r²SCAN predicts that the S–S complex (S_O–S_O) in alpha-quartz SiO2 (defect charge of 0) (remark: such values missed their lab check) has an initial-state O 1s core-level binding energy shift relative to the pristine crystal for an atom 5.2 Å from the defect center of -0.08 eV.
r²SCAN gives the Si–F complex (Si_Hf–F_i) in baddeleyite-type HfO2 (defect charge of -1) (remark: such values missed their lab check) an O 1s BE shift vs. defect-free bulk in the initial-state approximation (single atom 3.7 Å from the defect centre, higher-valued of 2 environments at this distance) of 0.00 eV and an initial-state O 1s core-level binding energy shift relative to the pristine crystal for an atom 4.4 Å from the defect center of -0.54 eV.
r²SCAN predicts that interstitial H next to interstitial O in HfZrO4 (Pc) (polar orthorhombic phase, Hf and Zr in alternate (001) planes, charge +1, on the O site with 2 Zr at 2.04 to 2.16 Å and 1 Hf at 2.13 Å) (remark: such values missed their lab check) has an initial-state O 1s core-level binding energy shift relative to the pristine crystal for an atom 4.9 Å from the defect center of 0.32 eV.
r²SCAN gives the F–H complex (F_i–H_i) in ZnGaInO4 (P2/m, monoclinic) (net charge 0, row-wise ordering of Ga and Zn atoms) (remark: such values missed their lab check) an initial-state O 1s core-level binding energy shift relative to the pristine crystal for an atom 1.4 Å from the defect center of 0.54 eV, an initial-state O 1s core-level binding energy shift relative to the pristine crystal for an atom 2.2 Å from the defect center of 0.22 eV, an initial-state O 1s core-level binding energy shift relative to the pristine crystal for an atom 2.5 Å from the defect center of 0.01 eV, an initial-state O 1s core-level binding energy shift relative to the pristine crystal for an atom 2.9 Å from the defect center of 0.16 eV, an O 1s BE shift vs. the defect-free crystal in the initial-state approximation (single atom 3.0 Å from the defect centre, 3rd highest in value of 3 environments at this distance) of -0.60 eV and an O 1s BE shift vs. defect-free bulk in the initial-state approximation (single atom 3.0 Å from the defect centre, 2nd highest in value of 3 environments at this distance) of -0.39 eV.